Calculated properties

CdHgSTe in R3m, -3.6% biaxial strain in the (10-10) plane, other dimensions held by MACE-MPA-0 (machine-learned potential) => strain energy per atom 24.66 meV per atom, average of the two in-plane principal stresses (tension taken as positive) -3.689 GPa